intermetallic RuAl (Pm-3m), Ge randomly substituted for Al, concentration 24% on the aluminum sublattice, 11.8 per 100 sites overall, frozen ions, orientationally averaged
functional: LDA + Kubo-Greenwood on PBEsol geometries
residual electrical resistivity: 4.0 μΩ·cm
residual electrical resistivity normalized by defect concentration: 0.34 μΩ cm per % of sites